Calculated properties

[r2SCAN+rVV10] polar o-HfO2 co-doped on the cation sublattice with Sc (12.5%) and W (6.25%), stress-free, one quasi-random Hf26Sc4W2O64 cell: average QTAIM atomic charge of Sc = 2.14 e, average QTAIM atomic charge of Hf = 2.73 e, average QTAIM atomic charge of W = 3.13 e, average QTAIM atomic charge of O = -1.34 e
[r2SCAN+rVV10] Sc-substituted polar orthorhombic ZrO2 with Sc on 12.5% of cation sites and 3.12% of the O sites vacant to compensate it, clamped to the polar phase's (001) plane at -2% biaxial strain, in its own lowest orientation, one quasi-random Zr28Sc4O62 cell: average QTAIM atomic charge of Sc = 2.12 e, average QTAIM atomic charge of Zr = 2.68 e, average QTAIM atomic charge of O = -1.35 e